Calculated properties

With MACE-MPA-0 (machine-learned potential), we obtain for LaAgZnAs2 (P3m1) a cell volume per atom of 23 Å³ per atom. With MACE-MPA-0 (machine-learned potential), we obtain for La3PrO4Cl4 (I4mm) a C44 of 22.32 GPa, a Poisson's ratio from the Hill-averaged bulk and shear moduli of 0.312, an isotropic aggregate VP of 4.515 km/s, a transverse elastic wave velocity in the polycrystal of 2.359 km/s and a θD^el of 292.2 K.